Computed values

outward diffusion of F at the Si-terminated hexagonal MoSi2(10-11) surface, the most weakly bound atom of an adsorbed layer of 9.8 F atoms/nm² (7 per cell), with the others left on the surface, from its most stable site up to 2.15 Å deep to that on the surface / r2SCAN+rVV10 on rescaled rev-vdW-DF2 geometries (remark: not checked against measurements; a whole plane shifted sideways, so it may depend on the slab's size; the saddle leads to a state with another adatom moved; not the effective barrier, as the route passes a lower minimum that would trap the atom) / energy of the saddle point relative to the starting site, without zero-point energy 0.01 eV